{"formula": "TiN(111) with a full monolayer of O at the next-layer N lattice sites and 1/3 ML H bonded to O", "case": "reaction O-[C5H13O2Si]* + Ru(EtCp)2 → O-Ru(EtCp)* + [C5H13O2Si]EtCp (Ru(EtCp)2 = bis(ethylcyclopentadienyl)ruthenium) at a full inhibitor layer of trimethoxy(propyl)silane (bound by Si(nPr)(OMe)3 + H* → SiC5H13O2* + CH4O; 1.8 per nm²), 1.62 nm² supercell", "xc": "optB88-vdW//r2SCAN+rVV10", "remark": "not checked against measurements; a surface atom is drawn up, over an unknown barrier; from a constrained structure, not a true saddle; other bonds change too", "ΔETS (vs. separated reactants) [eV]": 5.01, "energy barrier with respect to the adsorbed state [eV]": 6.04}
{"formula": "reaction IrHF3(g) + e⁻ → IrF3⁺(g) + H⁻(g) + e⁻", "xc": "ωB97M-V//ωB97X-D3(BJ)", "remark": "not checked against measurements; includes a large, rough spin-orbit shift; a ground state's spin is unsure", "Eth (thermochemical, 0 K) [eV]": 12.53}
{"formula": "gaseous TaF4(NHMe)", "case": "name: tetrafluoro(methylamido)tantalum", "xc": "r2SCAN-D4//ωB97X-D3(BJ)", "remark": "not checked against measurements", "IE_v [eV]": 10.10, "first adiabatic ionization energy [eV]": 9.08, "vertical EA [eV]": 0.38, "EA_ad [eV]": 0.56, "anion vertical detachment energy [eV]": 1.23}
{"formula": "reactant complex of the gas-phase reaction Hf(N(CH3)2)3Cp + SiH3OH → Hf(N(CH3)2)2(OSiH3)Cp + HN(CH3)2", "case": "singlet; second reactant: a molecular model of a lone silanol, in its smallest model; surface modeled: silica", "xc": "ωB97X-D3(BJ)", "H-N bond distance (bond that forms during the reaction) [Å]": 3.08, "H–N Mayer BO (bond made in the reaction)": 0.00}
{"formula": "HfF4(100)", "case": "reaction Hf* + 4 F* + 2 CH4(g) → Hf vacancy + HfF2(CH3)2(g) + 2 HF(g) at a top Hf atom (originally bonded to 6 F), 1.52 nm² cell", "xc": "ωB97M-V//r2SCAN+rVV10", "remark": "r2SCAN+rVV10 missed its lab check on which materials etch", "ΔE_overall per atom removed [eV]": 8.24}
{"formula": "amorphous-phase InGaZnO4", "case": "O atom (bonded to 2 In and 1 Ga; 3.58 Å from the defect) at interstitial H (charge -1; as a hydroxyl; nearest metals Ga at 2.5 Å, Ga at 2.7 Å, In at 2.8 Å, Ga at 3.2 Å and Zn at 3.2 Å)", "xc": "r2SCAN", "remark": "such values missed their lab check; a learned potential made the glass; it may ionize in a larger cell; metals trap two of the electrons, and in HSE06 such forms are almost never as stable as charge +1; includes a lasting rearrangement of the glass", "C_Q(¹⁷O) [MHz]": 5.38, "η (EFG)": 0.53}
{"formula": "aqueous wet-etch step in which HF breaks the Si-Br bond of Si(SiH3)3-Br (a cluster model for silicon previously etched with a halogen)", "case": "1 further explicit water, etchant at 1 mol/L, associative path", "xc": "DLPNO-CCSD(T)/CBS//B3LYP-D4 plus ωB97M-V/SMD solvation", "remark": "this method missed its lab check", "ΔG of the reactant complex vs. separated reactants (25 °C) [kJ/mol]": 34.8, "Gibbs free energy difference ΔG at 25 °C of transition state 1 (Si-F formation accompanied by H transfer) with respect to the sum of the isolated reactants [kJ/mol]": 50.3, "ΔGIM relative to the sum of the isolated reactants (adduct intermediate, T = 25 °C) [kJ/mol]": 46.7, "ΔG of the product complex vs. separated reactants (25 °C) [kJ/mol]": 35.4}
{"formula": "dissociation step c-CH(SiI)CHCHCHCH(ad) → c-C5H5(ad) + SiI(ad) on the Si-terminated (011) face of MnP-structured RhSi (axis convention b < a < c)", "xc": "harmonic transition-state theory on optB88-vdW//rev-vdW-DF2", "remark": "the same calculation in rev-vdW-DF2 missed its lab check on barriers; further bonds break past the saddle", "log10(kf/s⁻¹) at 200 °C": 6.1, "log10(kf/s⁻¹) at 300 °C": 7.4, "log10(kf/s⁻¹) at 400 °C": 8.3, "log10 of the reverse rate constant in s⁻¹ at 300 °C, per site at unit coverages": 10.8}
{"formula": "the gas-phase ion-pair formation e⁻ + GaHI → GaI⁺ + H⁻ + e⁻", "xc": "r2SCAN-D4//ωB97X-D3(BJ)", "remark": "not checked against measurements", "Eth (thermochemical, 0 K) [eV]": 9.59}
{"formula": "wurtzite AlN with Zn on 8.33% of the cation sites and Sn on 8.33% of the cation sites", "case": "stress-free, one quasi-random Al40Zn4Sn4N48 cell", "xc": "PBEsol", "basal-plane static dielectric constant at fixed strain": 9.02, "clamped static relative permittivity along the c axis": 11.01}
{"formula": "a-Si2N2O with mixed termination (1.7 NH2 + 3.4 OH + 3.4 NH per nm²)", "case": "reaction N-H* + Si2H6 → N-SiH3* + SiH4, lateral cell area 1.18 nm², under 10 Pa of gas", "xc": "transition-state theory on HSE06-D3(BJ)//r2SCAN+rVV10", "remark": "r2SCAN+rVV10 missed its lab check on sticking probabilities; its edge-sharing tetrahedra may be unusually reactive; one patch of a glass that a learned potential made; the slab has a lower form; with estimated vibrations", "common logarithm of the forward reaction rate coefficient (per second, from the adsorbed state) at 250 °C": -3.9}
{"formula": "SiCl2N(CH3)2* dissociation to SiClN(CH3)2* + Cl* on Si-terminated IrSi(011) (cell axes ordered b < a < c)", "xc": "rev-vdW-DF2", "remark": "not checked against measurements", "surface reaction energy ΔE, each adsorbate in its own cell [eV]": -0.51}
{"formula": "GaN(10-10) slab with 6.1 HF per nm² adsorbed on its originally bare surface", "case": "reaction HF(g) → HF(surface, split or whole), 0.99 nm² surface cell", "xc": "rev-vdW-DF2//r2SCAN+rVV10", "remark": "not checked against measurements", "mean ΔE_rxn from zero up to this coverage [eV]": -2.57, "coverage-averaged reaction energy, 4.1 nm⁻² → this coverage [eV]": -2.39}
{"formula": "electron-impact ion-pair formation from gas-phase Fe(C2H4)(CO)3 producing Fe(CO)3⁻ and C2H4⁺", "xc": "ωB97M-V//ωB97X-D3(BJ)", "remark": "not checked against measurements; a ground state's spin is unsure", "Eth (thermochemical, 0 K) [eV]": 10.00}
{"formula": "free-standing (101) slab of polar orthorhombic (Pca21) HfO2 with 8 cation layers", "case": "P ∥ c, 1 × (O → 2 F) per face, 36 Å² cell", "xc": "one-shot HSE06 on r2SCAN+rVV10 orbitals and geometries", "remark": "not checked against measurements; it may have no barrier to the lower form; only metastable", "shift in bulk-based ionization potential from the bare-slab value (averaged over both surfaces) [eV]": 1.84}
{"formula": "the gas-phase dissociation Zn(SiH3)2 → Zn(SiH3) + SiH3", "xc": "ωB97M-V//ωB97X-D3(BJ)", "remark": "not checked against measurements", "bond dissociation energy (BDE) at 0 K [eV]": 2.89}
{"formula": "P21/c ZrO2 with 3.12% of the cations replaced by Zn and 3.12% by W", "case": "relaxed lattice parameters and positions (zero stress), one Zr30ZnWO64 SQS, no configurational averaging", "xc": "r2SCAN+rVV10", "monoclinic angle β [degrees]": 99.0, "V/N_cation [Å³]": 34.81}
{"formula": "gas-phase reaction SiH3I → SiH2 + HI", "xc": "CCSD(T)//PBE0-D3(BJ)", "remark": "not checked against measurements; the saddle lies below the separated products", "enthalpy of activation, ΔH‡, at T = 298 K for one step [kJ/mol]": 282.1}
{"formula": "gas-phase reaction WEtCl5 → WCl5 + Et", "xc": "ωB97M(2)//PBE0-D3(BJ)", "remark": "spin-orbit coupling is treated only roughly", "bond dissociation enthalpy (BDE) at 298 K [kJ/mol]": 99.9}
{"formula": "SiOCH model surface of methylated a-SiO2 (2.8 Si-CH3/nm², 1.4 OH/nm²)", "case": "trichloro(cyclopentadienyl)hafnium adsorbed, lateral cell area 1.45 nm², under 10 Pa of gas", "xc": "transition-state theory on ωB97M-V//r2SCAN+rVV10", "remark": "not checked against measurements; one patch of a glass that a learned potential made; the slab may have a lower form", "log₁₀ of the equilibrium fractional surface coverage of the undissociated molecule at 250 °C, reactions excluded": -7.1}
{"formula": "gas-phase reaction Ga(OiPr) → Ga(OH) + propene", "xc": "r2SCAN-D4//PBE0-D3(BJ)", "remark": "not checked against measurements", "enthalpy of activation, ΔH‡, at T = 298 K for one step [kJ/mol]": 242.2}
{"formula": "V_O in a-In-Ga-Zn-O (In:Ga:Zn = 2:1:2)", "case": "realization no. 3 of the 161-atom cell", "xc": "r2SCAN", "remark": "a learned potential made the glass; not checked against measurements", "percolation threshold energy for long-range hopping above the most stable site, charge state +2 [eV]": 1.26}
{"formula": "AlH2Cl* on Ir(111)", "xc": "optB88-vdW//rev-vdW-DF2", "remark": "the same calculation in rev-vdW-DF2 missed its lab check; a bond is so stretched that an adsorbate may be little more than its pieces", "E_ads (negative if bound) [eV]": -3.97, "formation energy referenced to solid Al and gas-phase HCl and H2 [eV]": -4.36}
{"formula": "gaseous VCl2", "xc": "r2SCAN-D4//PBE0-D3(BJ)", "ΔE(BS doublet − quartet) [kJ/mol]": 76.1}